Computed values

| Formula | Case | Functional | Result |
|---|---|---|---|
| gaseous NMe3 | name: trimethylamine | ωB97X-D3(BJ) | Hirshfeld partial charge of each CH3 moiety 0.06 e; Hirshfeld charge of the nitrogen atom -0.17 e |
| gaseous Me2CO | name: acetone | ωB97X-D3(BJ) | Hirshfeld partial charge of each CH3 moiety 0.06 e; Hirshfeld charge q of the C atom without C–H bonds 0.13 e; Hirshfeld charge of the oxygen atom -0.25 e |
| gaseous IMe | name: 1,3-dimethylimidazol-2-ylidene | ωB97X-D3(BJ) | Hirshfeld partial charge of each CH3 moiety 0.12 e; per-atom N Hirshfeld charge -0.06 e; Hirshfeld partial charge of each CH moiety 0.03 e; Hirshfeld charge q of the C atom without C–H bonds -0.18 e |
| gaseous Et2S2⁻ | doublet, anion of: diethyl disulfide | ωB97X-D3(BJ) | Hirshfeld partial charge of each CH3 moiety -0.08 e; Hirshfeld partial charge of each CH2 moiety -0.10 e; per-atom S Hirshfeld charge -0.32 e; sum of Hirshfeld atomic spin populations within each CH3 group 0.00; sum of Hirshfeld atomic spin populations within each CH2 group 0.04; spin population (Hirshfeld) of each sulfur atom 0.46 |
| gaseous iPrCpH | name: 1-isopropylcyclopentadiene | ωB97X-D3(BJ) | Hirshfeld partial charge of each CH3 moiety 0.01 e; lowest sum of Hirshfeld atomic charges over one CH group -0.03 e; most positive CH group charge (Hirshfeld) 0.01 e; Hirshfeld charge q of the C atom without C–H bonds -0.01 e; Hirshfeld partial charge on the CH2 unit 0.05 e |
| gaseous Hdmae | name: 2-dimethylaminoethanol | ωB97X-D3(BJ) | Hirshfeld partial charge of each CH3 moiety 0.07 e; Hirshfeld charge of the nitrogen atom -0.15 e; lowest sum of Hirshfeld atomic charges over one CH2 group 0.06 e; most positive CH2 group charge (Hirshfeld) 0.08 e; Hirshfeld partial charge on the OH unit -0.12 e |
| gaseous C3H8⁺ | doublet, cation of: propane | ωB97X-D3(BJ) | Hirshfeld partial charge of each CH3 moiety 0.37 e; Hirshfeld partial charge on the CH2 unit 0.26 e; min. Hirshfeld spin on one CH3 group 0.36; maximum Hirshfeld spin population on a single CH3 group 0.37; unpaired spin population on the CH2 group from Hirshfeld analysis 0.27 |
| gaseous dmae | name: 2-dimethylaminoethoxyl radical | ωB97X-D3(BJ) | Hirshfeld partial charge of each CH3 moiety 0.08 e; Hirshfeld charge of the nitrogen atom -0.14 e; lowest sum of Hirshfeld atomic charges over one CH2 group 0.07 e; most positive CH2 group charge (Hirshfeld) 0.11 e; Hirshfeld charge of the oxygen atom -0.20 e; sum of Hirshfeld atomic spin populations within each CH3 group 0.03 |
| gaseous Me2NNH2 | name: 1,1-dimethylhydrazine | ωB97X-D3(BJ) | Hirshfeld partial charge of each CH3 moiety 0.05 e; Hirshfeld charge q of the N atom without N–H bonds -0.14 e; Hirshfeld partial charge on the NH2 unit 0.03 e |